DFT results

amorphous InGaZnO4 of low density (5.53 g/cm³), O atom (neighbours Ga at 1.89 Å (which has 4 O), Zn at 2.07 Å (5 O), In at 2.18 Å (5 O), In at 2.34 Å (6 O); H at 2.25 Å; 2.25 Å from the defect) at interstitial H (charge 0; as H on metal; nearest metals Zn at 1.8 Å, In at 2.4 Å, Zn at 2.5 Å, In at 2.9 Å and Ga at 3.2 Å) | r²SCAN (remark: a learned potential made the glass; this form is never the stable one in HSE06) | one-third of the trace of the ¹⁷O hyperfine tensor -49.9 MHz | principal value of A(¹⁷O) with the smallest magnitude -36.8 MHz | intermediate-magnitude principal value of the ¹⁷O hyperfine tensor -37.0 MHz | ¹⁷O hyperfine tensor eigenvalue of greatest magnitude -75.8 MHz